Calculated properties

Formula  Symmetry  Case  Theory  Remark  Result
Ir  I4/mmm  Sc substituting for Ir, 1 in 36  PBEsol  -  electronic density of states near the Fermi level (within about 0.4 eV) 0.917 states/eV per atom
HfSc8Ge3N3  Cm  far pair  PBEsol  -  electronic density of states near the Fermi level (within about 0.4 eV) 0.663 states/eV per atom
Sr3Zn8Ga3  P-1  neutral Sr vacancy (next to 4 Ga and 12 Zn), 28-atom cell  HSE06  -  electronic density of states near the Fermi level (within about 0.4 eV) 0.309 states/eV per atom
Nb6WAl  Pm-3  -  LDA  -  electronic density of states near the Fermi level (within about 0.4 eV) 0.840 states/eV per atom
Hf3Zr3IrSb2  P31m  Mn substituting for Zr, 1 in 9  HISS  -  electronic density of states near the Fermi level (within about 0.4 eV) 0.485 states/eV per atom; near-EF spin polarization 4.20 %; total spin magnetic moment of the cell 4.015 μB; largest local spin magnetic moment μ_spin 4.568 μB
USbTe  No. 129  neutral Sb_Te, supercell of 24 atoms  r2SCAN  -  electronic density of states near the Fermi level (within about 0.4 eV) 0.968 states/eV per atom; near-EF spin polarization 75.87 %; total spin magnetic moment of the cell 20.33 μB; largest local spin magnetic moment μ_spin 2.543 μB
vanadium(IV) telluride  No. 187  Sb_Te (site 1 of 4), doped with 4.17% antimony  LDA  -  electronic density of states near the Fermi level (within about 0.4 eV) 0.693 states/eV per atom; near-EF spin polarization -19.88 %; total spin magnetic moment of the cell 9.739 μB; largest local spin magnetic moment μ_spin 0.845 μB
MgIrRhAl intermetallic  No. 216  neutral V_Al, supercell of 32 atoms  PBEsol  -  electronic density of states near the Fermi level (within about 0.4 eV) 0.505 states/eV per atom
Nb5C4N  No. 166  Se_N, 1-in-4 replacement  SOGGA11  -  electronic density of states near the Fermi level (within about 0.4 eV) 0.376 states/eV per atom
Zr3Se2Te4  No. 164  As_Se, 1-in-8 replacement  rVV10  -  electronic density of states near the Fermi level (within about 0.4 eV) 0.290 states/eV per atom
Sc2IrCu intermetallic  No. 123  neutral V_Cu, supercell of 32 atoms  PBEsol  -  electronic density of states near the Fermi level (within about 0.4 eV) 0.621 states/eV per atom
Ir4La2AsP3  No. 115  Si_As, 1-in-4 replacement  HSE06  -  electronic density of states near the Fermi level (within about 0.4 eV) 0.298 states/eV per atom
FeRu3Zn12 intermetallic  No. 38  -  r2SCAN  -  electronic density of states near the Fermi level (within about 0.4 eV) 0.269 states/eV per atom; near-EF spin polarization -7.22 %; largest local spin magnetic moment μ_spin 2.429 μB
Pd6AuSb2  C2/m  -  r2SCAN  -  electronic density of states near the Fermi level (within about 0.4 eV) 0.426 states/eV per atom
Ta2WMoP4  P-6m2  neutral H interstitial, 32-atom cell  r²SCAN+D3(BJ)  -  electronic density of states near the Fermi level (within about 0.4 eV) 0.405 states/eV per atom
Pt3Ag2 intermetallic  No. 164  Zn_Pt (next to 3 Ag and 9 Pt), 1-in-21 replacement  PBEsol  -  electronic density of states near the Fermi level (within about 0.4 eV) 0.739 states/eV per atom
In4NAs2Sb  R3m  neutral In-on-As antisite (site 1 of 2), 32-atom cell  PBEsol  -  electronic density of states near the Fermi level (within about 0.4 eV) 0.187 states/eV per atom
Ra2SrPtO6 (radium strontium platinum oxide)  No. 225  Cs_Ra, 1-in-8 replacement  r2SCAN  -  electronic density of states near the Fermi level (within about 0.4 eV) 0.684 states/eV per atom
damiaoite (In2Pt)  -  Sc_In, 1-in-16 replacement  r2SCAN  -  electronic density of states near the Fermi level (within about 0.4 eV) 0.421 states/eV per atom
MoW3Ge4Si4  No. 99  -  OFR2  -  electronic density of states near the Fermi level (within about 0.4 eV) 0.187 states/eV per atom
InGa2Te4 (indium gallium telluride)  No. 82  neutral V_Ga, supercell of 35 atoms  PBEsol  -  electronic density of states near the Fermi level (within about 0.4 eV) 0.284 states/eV per atom
Y4FeGa12 intermetallic  No. 229  -  HSE06  doubtful  electronic density of states near the Fermi level (within about 0.4 eV) 0.244 states/eV per atom; near-EF spin polarization -18.53 %
TiNbCSn  P-3m1  -  LDA  -  electronic density of states near the Fermi level (within about 0.4 eV) 0.517 states/eV per atom
TiNi2ZnAl4 intermetallic  No. 12  W_Ti, 1-in-4 replacement  r2SCAN  -  electronic density of states near the Fermi level (within about 0.4 eV) 0.327 states/eV per atom
MgCu4Bi  F-43m  Pt substituting for Cu, 1 in 16  LDA  -  electronic density of states near the Fermi level (within about 0.4 eV) 0.334 states/eV per atom
Ti5NbCN5  P3m1  -  optB88-vdW  -  electronic density of states near the Fermi level (within about 0.4 eV) 0.386 states/eV per atom
Pd2CoNi3Sn8 intermetallic  No. 1  -  PBEsol  -  electronic density of states near the Fermi level (within about 0.4 eV) 0.473 states/eV per atom; Voigt–Reuss–Hill shear modulus 48.09 GPa; isotropic Young's modulus in the Voigt–Reuss–Hill (VRH) scheme 126.7 GPa; frequency of the highest optical mode at Γ in the computed cell 224.8 cm^-1; mixing enthalpy with respect to C2/m PdNi2Sn4 and C2/m PdCo2Sn4 0.010 meV per atom; νH 0.317
Zr6NbMoC8 (zirconium niobium molybdenum carbide)  No. 12  neutral V_Zr (site 2 of 3), supercell of 48 atoms  HSE03  -  electronic density of states near the Fermi level (within about 0.4 eV) 0.248 states/eV per atom
Ca6VO8 (calcium vanadium oxide)  No. 139  -  PBEsol  doubtful: the average over energy may be far from the value at the Fermi level itself, and can even change the other way  electronic density of states near the Fermi level (within about 0.4 eV) 0.270 states/eV per atom
V3Al  Pm-3n  -  BLYP  -  electronic density of states near the Fermi level (within about 0.4 eV) 1.524 states/eV per atom
Ga3In3P2Sb4  No. 8  Al_In (site 3 of 3), 1-in-9 replacement  r²SCAN+SOC  -  electronic density of states near the Fermi level (within about 0.4 eV) 0.074 states/eV per atom
ScCu9Al2  C2/m  neutral O interstitial, 36-atom cell  r2SCAN  -  electronic density of states near the Fermi level (within about 0.4 eV) 0.373 states/eV per atom